Calculated properties

Ga4O8Si (space group C2/m), (001) surface plane, 7.5-Å-thick slab | HSE | electron affinity 4.99 eV
As2In5Sb3 (space group Imm2), (010) surface plane, 11.2-Å-thick slab | GGA-PBEsol | electron affinity 4.30 eV
HI2La, neutral La monovacancy (V_{La}) in a sheet, 64-atom supercell | HSEsol | electron affinity 5.37 eV
WTiSiC3 (space group P3m1), (11-20) surface, 4.7 Å film | r²SCAN | electron affinity 4.30 eV
CoS3Sb (space group C2/m), sheet, 1L | rev-vdW-DF2 | electron affinity 5.12 eV
BiCuS3Sr (space group P21/m), (010) surface plane, 7.9-Å-thick slab | r²SCAN | electron affinity 3.06 eV
Cl5Cs2Tl3 (space group C2/m), (010) surface plane, 4.6-Å-thick slab | HSEsol | electron affinity 1.03 eV
AuCsSe2Te (space group C2/c), (001) surface plane, 14.5-Å-thick slab | DFT-LDA | electron affinity 3.59 eV
Sn2SrTe3 (space group P-3m1), (11-20) surface plane, 6.8-Å-thick slab | r²SCAN | electron affinity 3.75 eV
Cs4CuRbSb2 (space group R-3m), (11-20) surface plane, 12.7-Å-thick slab | r²SCAN | electron affinity 1.41 eV
SScSe (space group P-1), (110) surface plane, 11.5-Å-thick slab | r2SCAN+SOC | electron affinity 4.57 eV
Ba4SbTe2Br (space group I4/mmm), (100) surface, 6.9 Å film | SCAN | electron affinity 2.19 eV
Cs2Ge3Te5 (space group C2/m), (010) surface plane, 4.3-Å-thick slab | r²SCAN | electron affinity 3.60 eV
BGa3InP5 (space group R3m), (11-20) surface plane, 3.8-Å-thick slab | r²SCAN | electron affinity 3.74 eV
SSe7Sn4 (space group Cm), sheet, 1L | DFT-LDA (remark: doubtful) | electron affinity 5.29 eV
Al2GeS (space group I-42d), (110) surface plane, 7.9-Å-thick slab | EV93 | electron affinity 3.77 eV